DFT results

With r2SCAN with spin–orbit coupling, we obtain for Mn2Pd9Cu (P4/mmm) a MAE/V of -0.46 MJ/m³ and an anisotropy energy E_ani of -0.25 meV per magnetic atom.